DFT results

| Compound | Space group | Theory | Result |
|---|---|---|---|
| CuAu₂TaTe₄ | P4̄2c, No. 112 | AMSET without the carriers' screening of phonons (r²SCAN's bands fitted to HSE06's, with spin-orbit coupling) | AMSET-calculated electron mobility μ_e at 600 K 18 cm²/(V s); AMSET power factor at 600 K and optimal electron doping 11.2 μW/(cm K²); n-type Seebeck coefficient S (10¹⁹ cm⁻³, 600 K, AMSET) -441 uV/K; peak n-type ZT at 600 K with an assumed lattice thermal conductivity 0.50; AMSET electron mobility along the second-best axis at 600 K 21 cm²/(V s); 1/τ_POP (electrons, pure crystal, 600 K) 51.0 per ps |
| RuN₃Cl₂ | C2/m, No. 12 | r²SCAN+rVV10 | net spin moment 0.00 Bohr magnetons per atom |